{"compound": "gaseous NbF5(NMe3)⁺", "system": "doublet, in loosely held pieces, cation of: pentafluoro(trimethylamine)niobium", "method": "ωB97X-D3(BJ)", "Hirshfeld charge on Nb [e]": 1.18, "minimum Hirshfeld charge on a single F atom [e]": -0.28, "maximum Hirshfeld partial charge among the F atoms [e]": -0.20, "unpaired spin population on niobium from Hirshfeld analysis": 0.00, "Hirshfeld ρs per F atom": 0.00}